Computed values

Ti2SiMoC4 (P3m1, No. 156), point defect Pb_Si (site 1 of 2), 1 in 6
functional: vdW-DF2
remark: doubtful: it includes the strain energy of another functional's geometry
substitution energy: 2.07 eV

hafnium tantalum germanide (HfTa2Ge2) (P4/mbm, No. 127)
functional: r2SCAN
ΔH_f: -0.47 eV per atom

Hg-Sn-Bi compound HgSnBi2, film, in (11-20) orientation,, about 9 Å thick ({110} on the underlying cubic axes), with Zn for the outermost Hg
functional: HISS
vacuum work function: 4.56 eV

HfZrTiSiO8 (I-4, No. 82)
functional: PBEsol
ΔH_f: -3.31 eV per atom

CuAlSSe (I212121), Cl substituting for S, 1 in 8
functional: r2SCAN+D4
calculated largest energy gap near the Fermi level: 1.757 eV
calculated energy gap between occupied and unoccupied states: 0.000 eV

güggenite (MgCu2O3), (010) surface plane, 9.3 Å film
functional: r2SCAN
N(E) within ~0.2 eV of E_F: 0.562 states/eV per atom

rhombohedral KNbO3, point defect In_Nb, 1 in 7
functional: PBEsol
highest spin moment of any atom: 0.119 Bohr magnetons

PtSnMoS6 (P312), sheet, 2 layers
functional: HSE12s
electron affinity: 5.54 eV

mcbirneyite (Cu₃V₂O₈), B substitutional on Cu (5-fold site), substituted fraction x = 1/6
functional: HSE06
remark: doubtful: it includes the strain energy of another functional's geometry
substitution energy: -2.29 eV

BeZnSi2As4 (I-4, No. 82)
functional: HSE06
remark: doubtful
electron effective mass m*: 0.39 mₑ

Nb2Ni (I4/mcm), (100) surface, 9.2 Å film
functional: r2SCAN
surface formation energy: 2.66 J/m²

Cs2KInCl6 (Fm-3m), (110) surface, 11.5 Å film
functional: PET-OMat-S (machine-learned potential)
surface formation energy: 0.15 J/m²

tetragonal AgGaS2, point defect Se_Ag, 1 in 8
functional: HSE06
remark: doubtful
calculated largest energy gap near the Fermi level: 1.251 eV
expt.: undoped AgGaS2 (I-42d): band gap 2.67 eV

Mg2Zr2PdAuIn2 (P-4m2, No. 115)
functional: PBEsol+DMFT
highest long-lived on-site d-electron moment in the paramagnetic (PM) phase: 0.000 Bohr magnetons
maximum instantaneous local moment of a d shell: 0.702 Bohr magnetons
quasiparticle mass enhancement: 1.004

platinum palladium phosphide (PtPd3P) (C2/m, No. 12)
functional: PBEsol
N(E) within ~0.4 eV of E_F: 0.481 states/eV per atom

CuTe2Se2 (P-1, No. 2)
functional: LDA
N(E) within ~0.4 eV of E_F: 0.419 states/eV per atom

indium silver gallium sulfide (InAg3Ga4S8) (P4/m, No. 83)
functional: r2SCAN
remark: doubtful: the cell and its end members may not have kept one structure
mixing enthalpy with respect to I4/mcm InGaS2 and I4/mcm AgGaS2: 25.9 meV atom⁻¹

AgInTe2 (I-42d), Ti substituting for Ag, 1 in 8
functional: r2SCAN+rVV10
remark: doubtful: the moment doesn't fit the electron count, so bands are partly filled on this k-mesh
net magnetic moment of the simulation cell (spin only): 2.305 Bohr magnetons
highest spin moment of any atom: 1.604 Bohr magnetons

Lu-Au compound LuAu4 (I4/m, No. 87), (101) surface plane, 10.5 Å film
functional: HSE06
vacuum work function: 4.73 eV

RhAl6Ge2 (P-62m), (10-10) surface, 11.6 Å film
functional: PBEsol
N(E) within ~0.2 eV of E_F: 0.356 states/eV per atom

lutetium zinc oxide (Lu2ZnO4) (C2/m, No. 12), point defect Ag_Zn, 1 in 4
functional: PBE0-1/3
remark: doubtful
calculated largest energy gap near the Fermi level: 3.108 eV

La-Y-Ag-Al compound LaYAgAl (F-43m, No. 216), (110) surface plane, 7.8 Å film
functional: r2SCAN
mean distance to the closest neighbouring atom: 3.099 Å
shortest interatomic contact: 3.001 Å

Zr-Nb-Ru compound ZrNbRu2 (Fm-3m, No. 225), (110) surface plane, 6.7 Å film
functional: PBEsol
surface formation energy: 2.20 J/m²

Zr6GeSb2 (P31m, No. 157)
functional: r2SCAN+SOC
N(E) within ~0.4 eV of E_F: 0.549 states/eV per atom

stannite Cu2CdSiTe4 (I-42m), Hf substituting for Cd, 1 in 4
functional: r2SCAN+rVV10
remark: doubtful
net magnetic moment of the simulation cell (spin only): 0.184 Bohr magnetons
highest spin moment of any atom: 0.103 Bohr magnetons

Ta-Pt compound TaPt, film, in (110) orientation,, about 9 Å thick ({11-22} on the underlying hexagonal axes), with Pd for the outermost Pt
functional: PBEsol
mean distance to the closest neighbouring atom: 2.671 Å
thickness between the outermost atoms: 8.059 Å
nearest-neighbour distance from a substitution site to the rest of the slab: 2.665 Å

Ti-Pt-In compound Ti2Pt9In (P4/mmm, No. 123), titanium-site vanadium, 1 in 4
functional: TM
remark: doubtful: it includes the strain energy of another functional's geometry
substitution energy: 1.78 eV

Cu2FeSiSe4 (Fmm2)
functional: r2SCAN
highest spin moment of any atom: 3.364 Bohr magnetons

K4CuAgSbBi (Cm, No. 8)
functional: r2SCAN
bulk elastic modulus: 19 GPa

zirconium tantalum carbide (Zr4Ta2C5) (C2/m, No. 12)
functional: r2SCAN+D3(BJ)-ATM
ΔH_f: -0.99 eV per atom

HfSn2S2Te3Se (P1, No. 1)
functional: r2SCAN+D3(BJ)
remark: doubtful: it relaxed to a cell whose proportions differ from the given one's by over 8%
N(E) within ~0.4 eV of E_F: 0.257 states/eV per atom
G_VRH: 11.59 GPa
isotropic Young's modulus in the Voigt–Reuss–Hill (VRH) scheme: 29.90 GPa
maximum phonon frequency at Γ (simulation cell): 294.8 cm-1
Poisson's ratio (Voigt–Reuss–Hill average): 0.289

Ti-Nb-Co-Al compound TiNb3Co8Al4 (Pm-3m, No. 221)
functional: rSCAN
remark: doubtful: it includes the strain energy of another functional's geometry
mixing enthalpy with respect to Fm-3m TiCo2Al and Fm-3m NbCo2Al: 5.338 meV atom⁻¹